Within DD-r2SCAN, an O substitutional on N adjacent to a N vacancy defect in β-silicon nitride (P63/m, no. 176) (in its lowest form at each charge) (remark: the pair may not be bound; its two charges lie on unlike sites or axes; not checked against measurements) is found to have a transition level above valence band (+2/0) of 2.59 eV, a pressure coefficient of the transition level's height above the valence band (+2/0) of 5 meV/GPa and a pressure coefficient of the transition level's depth below the conduction band (+2/0) of 9 meV/GPa.
Within TASK on r2SCAN geometries, the F-43m InP host with silicon incorporated at 3.7% of the phosphorus lattice positions (7.3×10²⁰ cm⁻³) (periodic array of neutral dopants, at the undoped r2SCAN+rVV10 lattice, no spin-orbit coupling) (remark: not checked against measurements) is found to have a band velocity relative to the undoped band's (corrected for the array's band folding, at the Fermi surface) of 0.98, a spectral weight kept by the unfolded band (at the Fermi surface) of 74 %, a share of the band on Si (at the Fermi surface) of 9.6 % and a share of the band on the replaced atom before doping (at the Fermi surface) of 2.8 %.
Within r²SCAN, an O atom (bonded to 1 In, 1 Ga and 1 Zn; 3.64 Å from the defect) at interstitial H (charge +1; as a hydroxyl; nearest metals Ga at 2.3 Å, Ga at 2.4 Å, In at 2.6 Å, Ga at 3.0 Å and Ga at 3.0 Å) in InGaZnO4 (amorphous, quench rate = 3 K/ps) (remark: such values missed their lab check; a learned potential made the glass) is found to have a quadrupole coupling C_Q of ¹⁷O of 5.69 MHz and a field-gradient asymmetry η of 0.46.
the gas-phase dissociative ionization e⁻ + GeCl3(NSi2H6) → GeCl2(NSi2H6) + Cl⁺ + 2 e⁻ was studied in B2GP-PLYP-D3(BJ)//ωB97X-D3(BJ) (remark: not checked against measurements), where its thermochemical threshold energy at 0 K equals 16.77 eV.
Within r2SCAN+rVV10, a wurtzite-phase GaN(0001) layer between two palladium (111) contacts held at the same potential (8 cation planes thick, fcc Pd strained to fit the film, abrupt single-domain model) (remark: not checked against measurements) is found to have an out-of-plane zero-field polarization of the structure in the film's middle (counted from the layered hexagonal structure) of 133.3 μC/cm², an electric displacement field in the film's middle of 132.7 μC/cm², an out-of-plane strain in the film's middle (relative to the bulk at the same in-plane lattice) of -0.1 % and a mean out-of-plane polar cation-anion offset in the bulk of 0.64 Å.
Within ωB97X-D3(BJ), gaseous NiCl2(AsH3)⁻ (doublet, anion of: (arsine)dichloronickel) is found to have a Hirshfeld charge on the Ni atom of -0.09 e, a least positive Hirshfeld charge on one Cl atom of -0.49 e, a most positive Hirshfeld charge on one Cl atom of -0.48 e, a Hirshfeld charge on the arsine ligand of 0.06 e, a Hirshfeld spin population on the Ni atom of 0.91 and a Hirshfeld spin population on each Cl atom of 0.03.
Tricarbonyl(trimethylenemethane)ruthenium adsorbed on a full inhibitor layer of butyltrihydroxysilane (bound by Si(nBu)(OH)3 + H* → SiC4H11O2* + H2O; 2.8 per nm²) on amorphous SiO2 with 4.1 OH/nm² (1.45 nm² cell, gas at 10 Pa) was studied in transition-state theory on ωB97M-V//r2SCAN+rVV10 (remark: not checked against measurements; one patch of a glass that a learned potential made; the slab has a lower form; with estimated vibrations), where its log10 of the equilibrium fractional coverage by the intact molecule, ignoring reactions (250 °C) equals -7.1.
Within r2SCAN+rVV10, one Co atom on free-standing pristine monolayer GaS (remark: not checked against measurements; a trap on the path costs more to leave) is found to have a barrier to pass through the sheet from where it lands of 0.31 eV.
Within PBEsol on HSE06 geometries, Co on a lattice site in diamond cubic silicon (charge 0, spin 1/2, about C3v symmetry, nucleus: Si with 4 Si at 2.35 to 2.36 Å, 5.91 Å from the atom with the most spin, mean of 3 alike) (remark: not fully relaxed; another electronic state than HSE06's; may be spin-contaminated) is found to have a net spin on the atom (in its Voronoi cell) of 0.021 electrons.
Within r²SCAN, O migration by the interstitial mechanism in Hf (P63/mmc) (at the highest saddle for diffusion in three dimensions, O next to 3 Hf) (remark: rough, from a coarse k-mesh) is found to have a relaxation volume of 10.7 Å³.
hydrolysis of the Si–O bond in the SiO2 cluster model Si(OH)3-OSi(OH)F2 by H2O in aqueous solution (3 further explicit waters, in pure water, associative path) was studied in r2SCAN-D4/SMD//B3LYP-D4 (remark: this method missed its lab check; in ωB97M-V/SMD it lies below a neighboring minimum, so is no barrier from that side), where its Gibbs energy of the first transition state relative to the separated reactants (Si-O forms and 2 H transfers, 25 °C) equals 48.6 kJ/mol and its Gibbs energy of the second transition state relative to the separated reactants (Si-O breaks and H transfer, 25 °C) equals 55.7 kJ/mol.
Within rev-vdW-DF2, benzene adsorbed on bare W(110) (coverage 0.88 per nm², intact) is found to have a shortest bond from adsorbate C to surface W of 2.20 Å.
Within optB88-vdW//rev-vdW-DF2, CH2CHCC(ads) → CHCHCC(ads) + H(ads) on CoAl(110) with mixed Al/Co termination (remark: the same calculation in rev-vdW-DF2 missed its lab check) is found to have an activation barrier from the adsorbed reactant of 0.21 eV.
Within r²SCAN, the V_Ni–H complex in trinickel aluminide (Ni3Al) (Pm-3m, no. 221) (remark: not checked against measurements; run without spin, though r2SCAN would give the crystal moments) is found to have a log10 of the vacancies per host atom needed to trap half of the H (100 °C) of -4.7, a log10 of the vacancies per host atom needed to trap half of the H (400 °C) of -3.0 and a log10 of the vacancies per host atom needed to trap half of the H (800 °C) of -2.3.
Within scalar-relativistic CCSD(T), an isolated neutral Ca–Ag atom pair (lowest electronic state found, relative to the separate atoms) (remark: not checked against measurements) is found to have an interaction energy (0.7 Å apart) of 553.0 eV, an interaction energy (0.8 Å apart) of 325.1 eV, an interaction energy (0.9 Å apart) of 199.5 eV, an interaction energy (1 Å apart) of 127.3 eV, an interaction energy (1.1 Å apart) of 83.21 eV and an interaction energy (1.2 Å apart) of 55.05 eV.
Within HSE, (In, Nb) co-doped monoclinic ZrO2 (P21/c) with 6.25% In and 6.25% Nb on the cation sites (stress-free, one quasi-random Zr28In2Nb2O64 cell) is found to have a mean static permittivity (at fixed strain) of 20.2, a lowest principal static permittivity (at fixed strain) of 16.6, a middle principal static permittivity (at fixed strain) of 21.2 and a highest principal static permittivity (at fixed strain) of 22.9.
Within PBE0-D3(BJ)//ωB97X-D3(BJ), gaseous MnI(CO)3 (name: tricarbonyliodomanganese) (remark: not checked against measurements; the double hybrid and the other functionals disagree; a ground state's spin is unsure) is found to have a vertical ionization energy of 8.93 eV.
An O atom (bonded to 2 Ga and 1 Zn; 3.24 Å from the defect) at an O vacancy holding one H (charge -1; as H on metal; the missing O was bonded to 3 Ga; nearest metals Ga at 1.3 Å, Ga at 2.0 Å, Ga at 2.4 Å, Ga at 3.0 Å and Ga at 3.5 Å) in a-Ga-Zn-O (cation ratio Ga:Zn = 5:1) was studied in r²SCAN (remark: such values missed their lab check; a learned potential made the glass; metals trap two of the electrons, and in HSE06 such forms are almost never as stable as charge +1), where its quadrupole coupling C_Q of ¹⁷O equals 5.73 MHz and its field-gradient asymmetry η equals 0.54.
INT2 for Si–O cleavage by HF in the SiO2 cluster model Si(OSiH3)(OH)2-OSiH3 in aqueous solution (2 further explicit waters, etchant at 1 mol/L, associative path; at this point: adduct) was studied in B3LYP-D4/C-PCM, where its Si-O distance (bond to the leaving group) equals 1.887 Å, its Si-F distance (new bond) equals 1.702 Å and its angle between the new bond and the bond to the leaving group equals 179 degrees.
Within ωB97M-V//ωB97X-D3(BJ), the product complex of the gas-phase ligand exchange MoOCl4 + Al(CH3)3 → MoO(CH3)Cl3 + Al(CH3)2Cl (singlet) (remark: not checked against measurements) is found to have an enthalpy at 298 K relative to the separated reactants of -171.0 kJ/mol.
Within r²SCAN, Ir in an interstitial position in alpha-alumina (net spin 0 μB at charge +3 and 1 μB at charge +2, in a metastable form at charge +3) (remark: the same atoms are lower as another defect; such values missed their lab check) is found to have an emission width at 0 K (hole capture at charge +2) of 0.81 eV.
Nd-doped, O-deficient anatase TiO2 (2 Nd_Ti + 1 V_O in 16 f.u.) (lowest arrangement found, stress-free, space group P1, the ideal anatase cell's axes a ≤ b, single domain at 0 K and fixed strain) was studied in r2SCAN+rVV10 with PBEsol's Born charges and ε∞ (remark: this method missed its lab check; functionals disagree over twofold along one direction; the cell is polar, so this may be a frozen ferroelectric's response), where its mean static permittivity equals 35.0, its static permittivity along a equals 33.4, its static permittivity along b equals 48.9 and its static permittivity along c equals 22.8.
Within LAK on r2SCAN geometries, a Zn atom (bonded to 3 O; to 4 O without the defect; 2.50 Å from the defect) at an O vacancy holding one H (charge +1; as H on metal; the missing O was bonded to 1 Ga and 2 Zn; nearest metals Ga at 1.8 Å, Zn at 2.0 Å, Zn at 2.5 Å, Zn at 3.5 Å and Zn at 3.7 Å) in amorphous multicomponent oxide with In, Ga and Zn cations in a mole ratio of 1:1:2 (remark: such values missed their lab check; a learned potential made the glass) is found to have a quadrupole coupling C_Q of ⁶⁷Zn of 47.8 MHz.
Within BEEF-vdW + harmonic transition-state theory on rescaled rev-vdW-DF2 geometries and vibrations, F migration at Al(111) (toward the bulk) (2.0 F atoms/nm², from its most stable site up to 2.15 Å deep to that 2.15 to 4.3 Å deep) (remark: not checked against measurements) is found to have a log10 of the rate constant in s⁻¹ (200 °C) of 4.3, a log10 of the rate constant in s⁻¹ (300 °C) of 5.7 and a log10 of the rate constant in s⁻¹ (400 °C) of 6.7.